Q: What does SevenNet-0 (machine-learned potential) give for tetragonal RbCsTeF₄Br₂ (I4̄m2, #119)?
A: The formation energy is -2.02 eV/atom.

Task: estimate the HSE06 result for Cd3Hg3S4Se2 (P3m1).
Answer: formation energy -0.50 eV/atom